{"formula": "aqueous dissociation ([Bi(C₅H₇O₂)(H₂O)₆]^2+ = [Bi(C₅H₇O₂)(OH)(H₂O)₂]^+ + 3 H₂O + H^+)", "case": "ligand, in any protonation state: acetylacetonate", "xc": "ωB97M-V/SMD//B3LYP-D4 with no outer waters and a literature proton hydration energy", "remark": "this method missed its lab check; the method's mean absolute error on like measurements is 4.1 log units", "pKa at 25 °C": -3.0, "standard Gibbs energy of reaction at 25 °C [kJ/mol]": -17.0}
{"formula": "acid–base equilibrium [Fe(C₂H₈N₂)(H₂O)₄]²⁺ ⇌ H⁺ + [Fe(C₂H₈N₂)(OH)(H₂O)₃]⁺ in aqueous medium", "case": "ligand, in any protonation state: ethylenediamine", "xc": "ωB97M-V/SMD//B3LYP-D4 with 12 explicit outer waters", "remark": "this method missed its lab check; the method's mean absolute error on like measurements is 1.6 log units", "pKa at 25 °C": 8.0, "standard Gibbs energy of reaction at 25 °C [kJ/mol]": 45.6}